First-principles data

PBEsol run on Ni2AuZn, slab model of the (100) surface, film thickness ~8 Å, plane indexed on the ordered lattice finished: DOS within ~0.2 eV of EF = 1.062 states/eV per atom
HISS+SOC run on MgTaPt2 (110) surface [P4/mmm], film thickness 8.1 Å finished: theoretical E_gap = 0.00 eV
r2SCAN run on D019 Ni3In, substitutional vanadium impurity at the indium site, 1 out of 6 finished: DOS spin polarization near EF = -27.04 %, net spin magnetization integrated over the cell = 2.285 μ_B, largest single-site spin moment (m_max) = 0.419 μ_B
r²SCAN+rVV10 run on 2H-tungsten diselenide [P63/mmc], substitutional aluminum impurity at the tungsten site, 1 out of 8 finished: substitution energy = 2.59 eV
r2SCAN run on Pb4Si4Ge3C5 [Imm2] finished: atomic volume = 18.7 Å³/atom
PBEsol run on HfTaSi [I4/mmm] finished: DOS within ~0.2 eV of EF = 0.432 states/eV per atom, G_Hill = 66.78 GPa, aggregate Young's modulus Y (VRH) = 177.6 GPa, C11 = 215.4 GPa, C12 = 195.0 GPa, C13 = 95.70 GPa
HSE06 run on Cd2Zn3S4Se (100) surface [I-4m2], film thickness 5.9 Å finished: theoretical Eg^dir = 2.777 eV
HSEsol+SOC run on Y5ScGa2O2 [Amm2] finished: theoretical E_gap = 0.00 eV